HgMg5S4Se2 (Cm)
functional: PET-OMAD-S (machine-learned potential)
Debye temperature from elastic constants: 238.3 K

ordered Sn0.25Si0.25Ge0.5 (P-4m2, #115)
functional: GFN1-xTB (tight binding)
Debye temperature from elastic constants: 271.3 K